{"compound": "orthorhombic HfMnGa", "space_group": "Amm2", "method": "DFT (r2SCAN)", "V/N [Å^3/atom]": 16.2}
{"compound": "tetragonal NiCuZn2", "space_group": "P4/mmm", "method": "DFT (r2SCAN)", "V/N [Å^3/atom]": 12.0}
{"compound": "triclinic Mn4Fe3Ga2", "space_group": "P-1", "method": "DFT (r2SCAN)", "V/N [Å^3/atom]": 13.4}
{"compound": "orthorhombic La2Zn3Ge4", "space_group": "Cmce", "method": "DFT (r2SCAN)", "V/N [Å^3/atom]": 20.4}
{"compound": "orthorhombic RhSbS3", "space_group": "Pnma", "method": "DFT (r2SCAN)", "V/N [Å^3/atom]": 20.1}
{"compound": "monoclinic Cs9Fe2O8", "space_group": "C2/c", "method": "r2SCAN+U", "V/N [Å^3/atom]": 25.5}
{"compound": "Mg3Pd4Au", "space_group": "Pmmm", "method": "DFT (r2SCAN)", "V/N [Å^3/atom]": 15.8}
{"compound": "triclinic MgFe4(PO4)4", "space_group": "P-1", "method": "r2SCAN+U", "V/N [Å^3/atom]": 14.3}